Calculations on Si/Si0.875Ge0.125 on Si0.875Ge0.125(001) with HSE06 + spin-orbit coupling yield an electron barrier from the first layer into the second layer of 0.100 eV, a hole barrier from the first layer into the second layer of -0.076 eV, a calculated band gap Eg of the first layer of 1.047 eV and a calculated band gap Eg of the second layer of 1.071 eV. With HSE06 + spin-orbit coupling, we obtain for Al0.25Ga0.75Sb/InAs0.9375Sb0.0625 on GaSb(001) an electron barrier from the first layer into the second layer of -1.083 eV, a hole barrier from the first layer into the second layer of 0.411 eV, a calculated band gap Eg of the first layer of 0.880 eV and a calculated band gap Eg of the second layer of 0.208 eV. With a dielectric-dependent hybrid + spin-orbit coupling, we obtain for the KNbO₃/Ba₀.₅Pb₀.₅Hf₀.₂₅Ti₀.₇₅O₃ heterojunction (substrate: KNbO₃(001)) (remark: this method failed a lab check: barrier for electrons) an electron barrier from the first layer into the second layer of 0.498 eV. With a dielectric-dependent hybrid + spin-orbit coupling, we obtain for the K₀.₅Ag₀.₅SbO₃/SrSn₀.₇₅Ge₀.₂₅O₃ heterojunction (substrate: BaGeO₃(001)) (remark: this method failed a lab check: barrier for electrons) an electron barrier from the first layer into the second layer of 2.074 eV. With HSE06 + spin-orbit coupling, we obtain for In0.0625Al0.9375P/In0.25Al0.75P on In0.25Al0.75P(001) an electron barrier from the first layer into the second layer of 0.168 eV, a hole barrier from the first layer into the second layer of -0.055 eV, a calculated band gap Eg of the first layer of 2.082 eV and a calculated band gap Eg of the second layer of 2.195 eV. With a dielectric-dependent hybrid + spin-orbit coupling, we obtain for the PbSnO₃/SrSnO₃ heterojunction (substrate: PbSnO₃(001)) (remark: this method failed a lab check: barrier for electrons) an electron barrier from the first layer into the second layer of -0.023 eV. With HSE06 + spin-orbit coupling, we obtain for AlAs0.8125Sb0.1875/In0.1875Al0.8125As0.75Sb0.25 on InP(001) an electron barrier from the first layer into the second layer of 0.244 eV, a hole barrier from the first layer into the second layer of -0.104 eV, a calculated band gap Eg of the first layer of 1.491 eV and a calculated band gap Eg of the second layer of 1.631 eV. Calculations on the AgNbO₃/SrSn₀.₅Ti₀.₅O₃ heterojunction (substrate: AgNbO₃(001)) with a dielectric-dependent hybrid + spin-orbit coupling (remark: this method failed a lab check: barrier for electrons) yield an electron barrier from the first layer into the second layer of 1.894 eV. Calculations on the AlGaN (Al content 37.5%)/GaN heterojunction (substrate: AlN(0001)) with HSE06 + spin-orbit coupling yield an electron barrier from the first layer into the second layer of -0.449 eV, a calculated band gap Eg of the first layer of 4.133 eV and a calculated band gap Eg of the second layer of 3.325 eV. Calculations on the InGaP (In content 12.5%)/AlAsP (P content 81.25%) heterojunction (substrate: AlAs₀.₁₈₇₅P₀.₈₁₂₅(001)) with HSE06 + spin-orbit coupling yield an electron barrier from the first layer into the second layer of -0.510 eV, a hole barrier from the first layer into the second layer of 0.485 eV, a calculated band gap Eg of the first layer of 2.171 eV and a calculated band gap Eg of the second layer of 2.146 eV. With HSE06 + spin-orbit coupling, we obtain for the In₀.₈₁₂₅Ga₀.₁₈₇₅As₀.₄₃₇₅Sb₀.₅₆₂₅/AlSb heterojunction (substrate: In₀.₈₇₅Ga₀.₁₂₅As(001)) an electron barrier from the first layer into the second layer of 0.917 eV, a hole barrier from the first layer into the second layer of 0.301 eV, a calculated band gap Eg of the first layer of 0.113 eV and a calculated band gap Eg of the second layer of 1.331 eV. Calculations on the In₀.₁₂₅Al₀.₁₂₅Ga₀.₇₅P/AlAsP (P content 68.75%) heterojunction (substrate: GaAs(001)) with HSE06 + spin-orbit coupling yield an electron barrier from the first layer into the second layer of -0.286 eV, a hole barrier from the first layer into the second layer of 0.371 eV, a calculated band gap Eg of the first layer of 1.796 eV and a calculated band gap Eg of the second layer of 1.880 eV. With a dielectric-dependent hybrid + spin-orbit coupling, we obtain for the AgSbO₃/LaAl₀.₇₅Sc₀.₂₅O₃ heterojunction (substrate: LaAl₀.₇₅Sc₀.₂₅O₃(001)) (remark: this method failed a lab check: barrier for electrons) an electron barrier from the first layer into the second layer of 4.130 eV. Calculations on the AlP/AlGaP (Al content 68.75%) heterojunction (substrate: AlP(001)) with HSE06 + spin-orbit coupling yield an electron barrier from the first layer into the second layer of 0.163 eV, a hole barrier from the first layer into the second layer of -0.191 eV, a calculated band gap Eg of the first layer of 2.250 eV and a calculated band gap Eg of the second layer of 2.222 eV. With HSE06 + spin-orbit coupling, we obtain for the ZnTe/CdSSe (Se content 93.75%) heterojunction (substrate: ZnTe(001)) an electron barrier from the first layer into the second layer of -1.376 eV, a hole barrier from the first layer into the second layer of 0.800 eV, a calculated band gap Eg of the first layer of 1.989 eV and a calculated band gap Eg of the second layer of 1.413 eV. Calculations on the HgCdS (Hg content 31.25%)/CdSSe (Se content 50%) heterojunction (substrate: InP(001)) with HSE06 + spin-orbit coupling yield an electron barrier from the first layer into the second layer of 0.319 eV, a hole barrier from the first layer into the second layer of -0.139 eV, a calculated band gap Eg of the first layer of 1.474 eV and a calculated band gap Eg of the second layer of 1.655 eV. Calculations on the AlGaSb (Al content 62.5%)/InAsSb (Sb content 6.25%) heterojunction (substrate: InAs(110)) with HSE06 + spin-orbit coupling yield an electron barrier from the first layer into the second layer of -1.317 eV, a hole barrier from the first layer into the second layer of 0.311 eV, a calculated band gap Eg of the first layer of 1.227 eV and a calculated band gap Eg of the second layer of 0.221 eV. Calculations on AlAs0.875P0.125/GaAs0.8125Sb0.1875 on GaAs0.8125Sb0.1875(001) with HSE06 + spin-orbit coupling yield an electron barrier from the first layer into the second layer of -0.101 eV, a hole barrier from the first layer into the second layer of -0.789 eV, a calculated band gap Eg of the first layer of 1.825 eV and a calculated band gap Eg of the second layer of 0.935 eV. With HSE06 + spin-orbit coupling, we obtain for the AlGaSb (Al content 43.75%)/GaAsSb (Sb content 87.5%) heterojunction (substrate: GaSb(001)) an electron barrier from the first layer into the second layer of -0.499 eV, a hole barrier from the first layer into the second layer of -0.183 eV, a calculated band gap Eg of the first layer of 1.120 eV and a calculated band gap Eg of the second layer of 0.438 eV. Calculations on the ZnCdS (Zn content 25%)/Zn₀.₂₅Cd₀.₃₇₅Mg₀.₃₇₅S heterojunction (substrate: Zn₀.₂₅Cd₀.₇₅S(001)) with HSE06 + spin-orbit coupling yield an electron barrier from the first layer into the second layer of 0.499 eV, a hole barrier from the first layer into the second layer of 0.211 eV, a calculated band gap Eg of the first layer of 2.310 eV and a calculated band gap Eg of the second layer of 3.020 eV. With HSE06 + spin-orbit coupling, we obtain for the Ge/Si₀.₄₆₈₇₅Ge₀.₄₀₆₂₅Sn₀.₁₂₅ heterojunction (substrate: Si₀.₂₅Ge₀.₇₅(001)) an electron barrier from the first layer into the second layer of -0.141 eV, a hole barrier from the first layer into the second layer of 0.193 eV, a calculated band gap Eg of the first layer of 0.704 eV and a calculated band gap Eg of the second layer of 0.756 eV. Calculations on the Al₀.₈₁₂₅Ga₀.₁₈₇₅As₀.₁₂₅P₀.₈₇₅/GaP heterojunction (substrate: GaP(001)) with HSE06 + spin-orbit coupling yield an electron barrier from the first layer into the second layer of 0.490 eV, a hole barrier from the first layer into the second layer of -0.359 eV, a calculated band gap Eg of the first layer of 2.087 eV and a calculated band gap Eg of the second layer of 2.218 eV. Calculations on GaAs0.625Sb0.375/In0.3125Ga0.6875As on GaAs0.625Sb0.375(001) with HSE06 + spin-orbit coupling yield an electron barrier from the first layer into the second layer of -0.359 eV, a hole barrier from the first layer into the second layer of 0.311 eV, a calculated band gap Eg of the first layer of 0.766 eV and a calculated band gap Eg of the second layer of 0.719 eV. Calculations on In0.3125Al0.6875As0.75P0.25/GaAs on GaAs(001) with HSE06 + spin-orbit coupling yield an electron barrier from the first layer into the second layer of -0.176 eV, a hole barrier from the first layer into the second layer of -0.359 eV, a calculated band gap Eg of the first layer of 1.839 eV and a calculated band gap Eg of the second layer of 1.304 eV. With HSE06 + spin-orbit coupling, we obtain for the Si₀.₇₁₈₇₅Ge₀.₂₁₈₇₅Sn₀.₀₆₂₅/Ge heterojunction (substrate: Ge(001)) an electron barrier from the first layer into the second layer of 0.447 eV, a hole barrier from the first layer into the second layer of -0.374 eV, a calculated band gap Eg of the first layer of 0.643 eV and a calculated band gap Eg of the second layer of 0.716 eV. Calculations on the InGaP (In content 50%)/AlGaAs (Al content 6.25%) heterojunction (substrate: GaAs(001)) with HSE06 + spin-orbit coupling yield an electron barrier from the first layer into the second layer of -0.136 eV, a hole barrier from the first layer into the second layer of -0.430 eV, a calculated band gap Eg of the first layer of 1.940 eV and a calculated band gap Eg of the second layer of 1.373 eV. With HSE06 + spin-orbit coupling, we obtain for the SiGe (Ge content 15.625%)/Si heterojunction (substrate: Si(110)) an electron barrier from the first layer into the second layer of -0.041 eV, a hole barrier from the first layer into the second layer of 0.171 eV, a calculated band gap Eg of the first layer of 0.993 eV and a calculated band gap Eg of the second layer of 1.123 eV. With HSE06 + spin-orbit coupling, we obtain for GaAs0.0625P0.9375/In0.25Al0.75P on GaP(001) an electron barrier from the first layer into the second layer of -0.484 eV, a hole barrier from the first layer into the second layer of 0.347 eV, a calculated band gap Eg of the first layer of 2.154 eV and a calculated band gap Eg of the second layer of 2.017 eV. With HSE06 + spin-orbit coupling, we obtain for the InGaAs (In content 93.75%)/AlGaSb (Al content 75%) heterojunction (substrate: In₀.₉₃₇₅Ga₀.₀₆₂₅As(110)) an electron barrier from the first layer into the second layer of 1.294 eV, a hole barrier from the first layer into the second layer of -0.396 eV, a calculated band gap Eg of the first layer of 0.316 eV and a calculated band gap Eg of the second layer of 1.215 eV. Calculations on the AlAs/InAlAs (In content 12.5%) heterojunction (substrate: GaAs(001)) with HSE06 + spin-orbit coupling yield an electron barrier from the first layer into the second layer of 0.037 eV, a hole barrier from the first layer into the second layer of -0.139 eV, a calculated band gap Eg of the first layer of 1.971 eV and a calculated band gap Eg of the second layer of 1.869 eV. Calculations on AlAs0.8125P0.1875/Al0.5625Ga0.4375As on GaAs(001) with HSE06 + spin-orbit coupling yield an electron barrier from the first layer into the second layer of 0.326 eV, a hole barrier from the first layer into the second layer of -0.329 eV, a calculated band gap Eg of the first layer of 1.959 eV and a calculated band gap Eg of the second layer of 1.956 eV. Calculations on In0.875Al0.125As0.8125Sb0.1875/In0.3125Al0.6875As0.5Sb0.5 on GaSb(001) with HSE06 + spin-orbit coupling yield an electron barrier from the first layer into the second layer of 0.906 eV, a hole barrier from the first layer into the second layer of 0.010 eV, a calculated band gap Eg of the first layer of 0.362 eV and a calculated band gap Eg of the second layer of 1.278 eV.